DFT results

r²SCAN with HSE06 band edges run on m-HfO2, substitutional Ca impurity at the Hf site, each chemical potential set to the energy per atom of the pure element (remark: not checked against measurements) finished: formation energy with Fermi level in mid gap = 3.46 eV, most stable charge with Fermi level in mid gap = -2 e
r²SCAN-D4//ωB97X-D3(BJ) run on gaseous MoCp2Br2⁻, doublet, in loosely held pieces, anion of: dibromobis(cyclopentadienyl)molybdenum finished: electronic energy of the quartet relative to the doublet = 0.33 eV
LAK on r²SCAN geometries run on a-InGaZnO (In:Ga:Zn = 10:1:1), H atom (neighbours Zn at 1.61 Å (which has 3 O), Ga at 1.75 Å (4 O); nearest O at 2.40 and 2.52 Å; H at 2.07 Å) at an O vacancy holding two H (charge 0; as two H on metals; the missing O was bonded to 2 In, 1 Ga and 1 Zn; nearest metals Ga at 2.2 Å, Zn at 2.2 Å, In at 2.2 Å, In at 2.3 Å and In at 3.6 Å) (remark: such values missed their lab check, which had only other elements; a learned potential made the glass) finished: quadrupole coupling C_Q of ²H = 0.070 MHz, field-gradient asymmetry η = 0.46
PBEsol on HSE06 geometries run on β-Ga2O3 (space group C2/m), vacancy of Ga, charge 0, spin 1/2, on the Ga site with 4 O at a mean 1.84 Å, about C1 symmetry, nucleus: Ga with 6 O at 1.92 to 2.20 Å, 2.2 Å from the atom with the most spin (remark: this charge is never the stable one) finished: net spin on the atom (in its Voronoi cell) = -0.001 electrons
RPBE run on Li adatom on Li-terminated L12 Al3Li(100), surface atoms displaced to the lowest-energy structure found in the as-cut cell (remark: not checked against measurements; this form of the face wouldn't be stable in equilibrium) finished: effective formation energy (against the bulk, stoichiometric crystal at 300 °C) = 0.25 eV
r²SCAN run on amorphous Ga-Zn oxide (Ga:Zn = 5:1), Ga atom (bonded to 4 O at 1.85 to 1.87 Å) (the higher in coupling of 2 such), defect-free, quenched sample 2 (remark: such values missed their lab check; a learned potential made the glass) finished: quadrupole coupling C_Q of ⁷¹Ga = 19.0 MHz, field-gradient asymmetry η = 0.20
rev-vdW-DF2 run on MoOCl4 on O-precovered Mo(110) (6.2 O/nm²), slab area 1.12 × 10⁻¹⁴ cm² per cell (remark: an adsorbed state may be short-lived; it may split as it lands) finished: net Bader charge on the adsorbate = -2.02 e, work function change on adsorption = 0.71 eV, highest harmonic wavenumber of the adsorbate = 442 cm-1
LDA run on rock salt-type GaN:Dy (8.33% of cations), stress-free, Ga44Dy4N48 SQS supercell, one configuration (remark: the same calculation in r2SCAN+rVV10 missed its lab check) finished: energy relative to the wurtzite phase = 732.4 meV per formula unit
optB88-vdW//rev-vdW-DF2 run on AlCl2F(ads) → AlClF(ads) + Cl(ads) on Al-terminated Al3Ti(110) (remark: the same calculation in rev-vdW-DF2 missed its lab check) finished: activation barrier from the adsorbed reactant = 0.31 eV, energy of the transition state relative to the gas-phase reactant = -1.82 eV
BEEF-vdW on rev-vdW-DF2 geometries run on bare Cu2O(111), ordered monolayer of the amine C6H7N (R-NH2 → RNH2*, R = phenyl), 3.23 molecules per nm², 1 per cell (remark: this kind of calculation missed its lab check; such changes were mostly too negative; a non-stoichiometric surface may be more stable; includes a rearrangement of the surface) finished: change in work function on coating (the step in the vacuum level, with no band bending) = -1.86 eV
HSE06 on r²SCAN geometries run on a-InGaZnO (In:Ga:Zn = 1:2:1), Ga atom (bonded to 4 O; 3.05 Å from the defect) at interstitial H (charge -1; as a hydroxyl; nearest metals Ga at 2.4 Å, In at 2.5 Å, Ga at 3.0 Å, In at 3.3 Å and Ga at 3.3 Å) (remark: such values missed their lab check; a learned potential made the glass; metals trap two of the electrons, and in HSE06 such forms are almost never as stable as charge +1; includes a lasting rearrangement of the glass) finished: quadrupole coupling C_Q of ⁷¹Ga = -5.3 MHz
PBEsol on rescaled r²SCAN geometries run on Mo3Al (space group Pm-3n, No. 223), free-standing (100) slab, 0.19 nm thick,, 1 atomic layer, both faces Al/Mo-terminated (remark: not checked against measurements) finished: excess energy over the bulk crystal (0 K, surplus atoms referred to Al metal) = 2.895 eV/atom, excess energy per nominal surface area (0 K, surplus atoms referred to Al metal) = 2.87 J/m²
r²SCAN run on Rh (space group Fm-3m, No. 225), He at an interstitial site, ground-state configuration, He adjacent to 6 Rh finished: shortest He-Rh distance = 1.84 Å, distance of He from the nearest ideal Rh site = 1.64 Å
r²SCAN-D4//ωB97X-D3(BJ) run on gas-phase dissociative electron attachment e⁻ + TaPhF4 → TaPhF3⁻ + F (remark: not checked against measurements) finished: thermochemical threshold energy at 0 K = 5.10 eV
RPBE//r²SCAN+rVV10 run on hydroxylated (0001) surface of wurtzite-type ZnO, bearing 5.6 bridging OH groups per square nanometre, reaction O-ZnEt* + O3 → O-Zn(CH2CH2-OOOH)* (oxidant's insertion; following O-H* + ZnEt2 → O-ZnEt* + C2H6; the grafted Zn is bonded to one O and one OH of the surface), slab model with a 1.08 nm² lateral cell (remark: not checked against measurements; a higher saddle may lie on the way; a spin crossing wasn't calculated; one determinant describes ozone poorly; the polar slab has an unscreened field) finished: transition-state energy (relative to the separated reactants) = 0.08 eV, reverse barrier = 1.47 eV
r²SCAN+rVV10 run on adsorbed NbF5 on hydroxylated alpha-Al2O3(0001), 15.3 bridging OH/nm², molecular adsorption, coverage 0.73 nm⁻² (remark: a bond of the surface opens) finished: deformation energy of the surface = 0.96 eV, deformation energy of the adsorbate = 0.94 eV, interaction energy of the deformed adsorbate and surface = -3.72 eV, nonlocal dispersion term of the adsorption energy = -0.34 eV, zero-point energy change on adsorption = 0.02 eV, highest harmonic wavenumber of the adsorbate = 699 cm-1
DD-PBE0 run on substitutional nitrogen impurity (N_O) in amorphous InGaZnO4, parent site O, CN = 4: Zn (1.91 Å), In (2.16, 2.16, 2.29 Å) (remark: a learned potential made the glass; not checked against measurements, and a related check on crystals missed; a single hole may be bound too weakly; one site in one model) finished: effective correlation energy U = 0.38 eV
r²SCAN run on monoclinic ZrO2 (space group P21/c), C on O's site next to Mg on Zr's site, charge +4, at a 3-fold site of O, C1 symmetry, local vibrational mode: the 3rd highest of 3, mostly of atoms other than the defect's C finished: share of the mode's kinetic energy (on an O 1.31 Å from the defect's C) = 0.39, share of the mode's kinetic energy (on an O 1.27 Å from the defect's C) = 0.29, share of the mode's kinetic energy (on an O 1.26 Å from the defect's C) = 0.29, share of the mode's kinetic energy (on the defect's C) = 0.03
r²SCAN with HSE06 band edges + a polaron self-interaction correction run on ordered In0.125Al0.875N (space group Cm, No. 8), substitutional K impurity at the Al site, ordered alloy, substitution at a 2a site surrounded by 4 nitrogen atoms on average 1.91 Å away, with potassium and aluminum chemical potentials of -1.32 and -3.06 eV referenced to the pure elements (remark: a lower state may be missing; not converged with the cell's size; not checked against measurements) finished: formation energy with Fermi level at valence band top (charge -1) = 8.27 eV, formation energy with Fermi level in mid gap = 6.00 eV
scalar-relativistic ωB97M-V run on an isolated pair of neutral F and Mn atoms, lowest electronic state found, relative to the separate atoms (remark: not checked against measurements) finished: interaction energy (0.4 Å apart) = 933.6 eV, interaction energy (0.45 Å apart) = 653.8 eV, interaction energy (0.5 Å apart) = 461.1 eV, interaction energy (0.6 Å apart) = 240.2 eV, interaction energy (0.7 Å apart) = 134.0 eV, interaction energy (0.8 Å apart) = 79.52 eV
PBEsol on HSE06 geometries run on bixbyite Y2O3, oxygen divacancy, charge +1, spin 1/2, about C2 symmetry, nucleus: Y with 5 O at 2.22 to 2.32 Å, 4.19 Å from the atom with the most spin, mean of 2 alike finished: net spin on the atom (in its Voronoi cell) = 0.110 electrons
HSE run on O vacancy close to the o-HfO2(100)/a-SiO2 heterointerface, 0.7 Å into the orthorhombic HfO2 from interface 1, total charge 0, reaction: among the atoms of the O vacancy + H2, a step that breaks O-Si and forms Hf-O and Hf-H (remark: one path at one site in one model; a more direct path may be much lower; the start was held apart, and is no minimum; a doubtful saddle; no saddle lies above both ends; not checked against measurements) finished: forward barrier = 0.00 eV
r²SCAN-D4/SMD//B3LYP-D4 run on aqueous cleavage of the Ge-S bond of Ge(OH)3-SGeH3 (a cluster model of sulfur-passivated germanium) by HCl, associative route in 1 M pre-associated etchant with 3 extra explicit solvent waters (remark: this method missed its lab check) finished: Gibbs energy of the reactant complex relative to the separated reactants (25 °C) = 7.8 kJ/mol, Gibbs energy of the first transition state relative to the separated reactants (Ge-Cl forms and H transfer, 25 °C) = 66.7 kJ/mol, Gibbs energy of the intermediate relative to the separated reactants (adduct, 25 °C) = 68.3 kJ/mol, Gibbs energy of the product complex relative to the separated reactants (25 °C) = 33.0 kJ/mol
PBE0-D3(BJ)//ωB97X-D3(BJ) run on the gas-phase dissociation Ga(NH3) → Ga + NH3 (remark: not checked against measurements) finished: bond dissociation energy at 0 K = 0.41 eV
ωB97X-D3(BJ) run on gaseous SbO(OH)⁺, doublet, cation of: hydroxooxoantimony finished: harmonic wavenumber (mode 1 of 6 in ascending order) = 196 cm-1, harmonic wavenumber (mode 2 of 6 in ascending order) = 468 cm-1, harmonic wavenumber (mode 3 of 6 in ascending order) = 679 cm-1, harmonic wavenumber (mode 4 of 6 in ascending order) = 732 cm-1, harmonic wavenumber (mode 5 of 6 in ascending order) = 811 cm-1, harmonic wavenumber (mode 6 of 6 in ascending order) = 3781 cm-1
DD-r²SCAN + one-dimensional multiphonon theory with HSE06 coupling run on beta-Si3N4 (space group P6_3/m, No. 176), Ir at an interstitial site, μ_tot(q = -2) = 1 μB, μ_tot(q = -3) = 0 μB, q = -2 in a metastable atomic configuration (remark: one charge is never the lowest (negative U); the repulsion is overstated; depends on where the coupling is taken; such values missed their lab check badly, and real capture can be far faster) finished: direct multiphonon capture cross-section at 300 K (electron capture at charge -2) = 1e-23 cm²
HSE06 on r²SCAN geometries run on amorphous indium zinc oxide with an atomic In:Zn ratio of 5:1, O atom (bonded to 4 In; 3.85 Å from the defect) at interstitial H (charge -1; as a hydroxyl; nearest metals In at 2.6 Å, In at 2.7 Å, In at 2.8 Å, In at 2.9 Å and In at 2.9 Å) (remark: such values missed their lab check; a learned potential made the glass; it may ionize in a larger cell; metals trap two of the electrons, and in HSE06 such forms are almost never as stable as charge +1; includes a lasting rearrangement of the glass) finished: quadrupole coupling C_Q of ¹⁷O = 2.78 MHz
r²SCAN run on GaN (space group P63mc), wurtzite structure, in biaxial tension in (11-20), equal strains in the plane, free along its normal (remark: not checked against measurements; in r2SCAN an instability sets in before the peak) finished: ideal biaxial strength (first peak of the true stress) = 34.7 GPa, engineering biaxial strain at the peak stress = 16 %, ratio of the ideal strength to the biaxial modulus = 0.087
optB88-vdW//r²SCAN+rVV10 run on amorphous WO3 with 4.1 OH per nm² (a model of tungsten's native oxide), reaction C3H9OSi* + H* → C3H10OSi at a full inhibitor layer of (dimethylamino)trimethylsilane (bound by SiMe3(NMe2) + H* → SiC3H9* + C2H7N; 2.7 per nm²), 1.46 nm² cell (remark: r2SCAN+rVV10 missed its lab check on layers' densities and losses; one patch of a glass that a learned potential made) finished: reaction energy (to the separated products) = 2.75 eV
PBEsol ΔSCF on HSE06 geometries run on amorphous SiO2 on an amorphous InGaZnO4 substrate (structural model 2), Zn atom (bonded to 3 O at 1.86 to 1.91 Å; 0.9 Å into the amorphous InGaZnO4 from the interface) in a stack (remark: atoms' shifts narrowly missed their lab check; one small model of the interface) finished: core-level Zn 2p binding-energy shift (relative to the mean line inside the amorphous InGaZnO4) = 1.22 eV, initial-state part of the Zn 2p shift (relative to the mean line inside the amorphous InGaZnO4) = 1.04 eV, final-state (screening) part of the Zn 2p shift (relative to the mean line inside the amorphous InGaZnO4) = 0.18 eV
r²SCAN ΔSCF on r²SCAN+rVV10 geometries run on α-cristobalite SiO2(101) with OSiMe3 and OH coverages of 2.4 and 2.4 nm⁻², In atom (bonded to 3 C, and to O of the surface) of intact adsorbed InMe3, coverage 0.61 × 10¹⁴ cm⁻² (remark: not checked against measurements; one of several forms of this termination) finished: core-level In 3d5/2 binding-energy shift (relative to In bonded to 3 C in gaseous InMe3) = -1.80 eV, initial-state part of the In 3d5/2 shift (relative to In bonded to 3 C in gaseous InMe3) = -0.84 eV, final-state (screening) part of the In 3d5/2 shift (relative to In bonded to 3 C in gaseous InMe3) = -0.96 eV
rev-vdW-DF2 run on reaction Al(acac)* → Al* + acac* on Al/Ni-terminated NiAl(110), acac: acetylacetonate (remark: this method missed its lab check) finished: activation barrier from the adsorbed reactant = 1.69 eV